| compound | symmetry | expt. | theory | result |
|---|---|---|---|---|
| HfNb₂ON₄ | No. 36 | - | r2SCAN meta-GGA | crystallographic density Dx 6.86 g cm⁻³; energy above the convex hull of competing phases 22 meV/atom; cohesive energy Ec 6.85 eV atom⁻¹ |
| Li₂UON₂ | No. 123 | - | r2SCAN meta-GGA | crystallographic density Dx 6.17 g cm⁻³; energy above the convex hull of competing phases 221 meV/atom; cohesive energy Ec 5.06 eV atom⁻¹ |
| orthorhombic-I ZrO₂ | - | ZrO2 (phase not stated): density 6.1 g/cm³ (structural zirconia ceramic), cohesive energy 7.573 eV per atom (heats of formation) | r2SCAN meta-GGA | crystallographic density Dx 6.04 g cm⁻³; energy above the convex hull of competing phases 13 meV/atom; cohesive energy Ec 7.52 eV atom⁻¹ |
| BaY2(O2)F6 | C2/m | - | r²SCAN+rVV10 | crystallographic density Dx 4.73 g cm⁻³; energy above the convex hull of competing phases 105 meV/atom; cohesive energy Ec 5.86 eV atom⁻¹ |
| TiTaNb₂C₂N₂ | No. 166 | - | r2SCAN meta-GGA | crystallographic density Dx 8.90 g cm⁻³; cohesive energy Ec 7.25 eV atom⁻¹; total DOS at the Fermi energy 0.464 per eV per atom |
| beta-MoB | - | density 8.5 g/cm³ (β, orthorhombic) | DFT (PBEsol) | crystallographic density Dx 8.72 g cm⁻³; energy above the convex hull of competing phases 12 meV/atom; total DOS at the Fermi energy 0.45 per eV per atom |
| Ti₃BN | No. 63 | - | r2SCAN meta-GGA | crystallographic density Dx 4.84 g cm⁻³; energy above the convex hull of competing phases 60 meV/atom; cohesive energy Ec 6.18 eV atom⁻¹; total DOS at the Fermi energy 0.64 per eV per atom |
| Sn5GeSi2 | I-4 | - | r2SCAN meta-GGA | crystallographic density Dx 5.09 g cm⁻³; energy above the convex hull of competing phases 98 meV/atom; cohesive energy Ec 3.59 eV atom⁻¹ |
| Cu₂Pd₂O₃ | No. 141 | - | r²SCAN+U | crystallographic density Dx 6.99 g cm⁻³; energy above the convex hull of competing phases 85 meV/atom |
| PtCuBe₂ | No. 225 | - | r²SCAN+rVV10 | crystallographic density Dx 10.95 g cm⁻³; energy above the convex hull of competing phases 12 meV/atom; cohesive energy Ec 4.97 eV atom⁻¹; total DOS at the Fermi energy 0.29 per eV per atom |
| CaCdSnP₂ | No. 166 | - | r2SCAN meta-GGA | crystallographic density Dx 4.69 g cm⁻³; cohesive energy Ec 3.28 eV atom⁻¹ |
| MgAl3NOF12 | Pmm2 | - | r²SCAN+rVV10 | crystallographic density Dx 2.94 g cm⁻³; energy above the convex hull of competing phases 72 meV/atom; cohesive energy Ec 5.02 eV atom⁻¹ |
| AlBO₃ | No. 15 | - | r2SCAN meta-GGA | crystallographic density Dx 3.55 g cm⁻³; energy above the convex hull of competing phases 54 meV/atom; cohesive energy Ec 6.56 eV atom⁻¹ |
| TaIr3H | Pm-3m | - | SCAN | crystallographic density Dx 20.89 g cm⁻³; total DOS at the Fermi energy 0.37 per eV per atom |
| YNiBeB | No. 63 | - | r2SCAN meta-GGA | crystallographic density Dx 5.39 g cm⁻³; cohesive energy Ec 5.03 eV atom⁻¹; total DOS at the Fermi energy 0.48 per eV per atom |
| Cu₂SnO₃ | No. 2 | - | r2SCAN meta-GGA | crystallographic density Dx 6.03 g cm⁻³; energy above the convex hull of competing phases 132 meV/atom; cohesive energy Ec 4.32 eV atom⁻¹ |
| Ca₄SiN₄ | No. 215 | - | DFT (PBEsol) | crystallographic density Dx 3.23 g cm⁻³; energy above the convex hull of competing phases 355 meV/atom |
| CuGaSe2 | P-4m2 | CuGaSe2 (I-42d): cohesive energy 3.456 eV per atom (mass spectrometry); CuGaSe2 (chalcopyrite, I-42d): density 5.45 g/cm³ | r2SCAN meta-GGA | crystallographic density Dx 5.55 g cm⁻³; energy above the convex hull of competing phases 11 meV/atom; cohesive energy Ec 3.51 eV atom⁻¹ |
| ZrV₂O₇ | No. 205 | density 3.0223 g/cm³ (cubic, ceramic, 300 K, XRD Rietveld refinement) | r2SCAN meta-GGA | crystallographic density Dx 2.86 g cm⁻³; energy above the convex hull of competing phases -37 meV/atom; cohesive energy Ec 6.38 eV atom⁻¹ |
| GeAs | R3m | GeAs (tetragonal high-pressure phase (distorted NaCl), quenched, I4mm): density 6.1 g/cm³ (X-ray density) | r²SCAN+rVV10 | crystallographic density Dx 5.08 g cm⁻³; energy above the convex hull of competing phases 20 meV/atom; cohesive energy Ec 3.60 eV atom⁻¹ |
| Mg₄P₆ON₁₂ | No. 217 | - | r2SCAN meta-GGA | crystallographic density Dx 2.93 g cm⁻³; energy above the convex hull of competing phases -45 meV/atom; cohesive energy Ec 4.88 eV atom⁻¹ |
| Rb₂Te₅ | No. 19 | - | r²SCAN+rVV10 | crystallographic density Dx 4.98 g cm⁻³; energy above the convex hull of competing phases 30 meV/atom; cohesive energy Ec 2.64 eV atom⁻¹ |
| CuZnTa₂O₇ | No. 7 | - | r²SCAN+U | crystallographic density Dx 8.08 g cm⁻³ |
| Zn₂AsI | No. 122 | - | r2SCAN meta-GGA | crystallographic density Dx 5.06 g cm⁻³; energy above the convex hull of competing phases -3 meV/atom; cohesive energy Ec 2.18 eV atom⁻¹ |